Calculated properties

Task: estimate the HSEsol result for barium lanthanum copper sulfide (BaLaCuS₃) in No. 62.
Answer: calculated max. energy gap near EF 1.853 eV and calculated energy separation between the highest filled and lowest empty states 1.853 eV

Task: estimate the HSE06 result for a neutral Se interstitial in CaMg5Se6 in C2/m (36-atom cell).
Answer: calculated max. energy gap near EF 3.053 eV and calculated energy separation between the highest filled and lowest empty states 3.053 eV

Q: What does HSE06 give for K₄SnO₄ (potassium orthostannate) in No. 2?
A: The calculated max. energy gap near EF is 3.991 eV and the calculated energy separation between the highest filled and lowest empty states is 3.991 eV.

Task: estimate the r2SCAN result for Snᵢ[0] in lead tin sulfide (Pb₅SnS₆) in No. 12 (calculated in a cell of 36 atoms).
Answer: calculated max. energy gap near EF 0.256 eV and calculated energy separation between the highest filled and lowest empty states 0.256 eV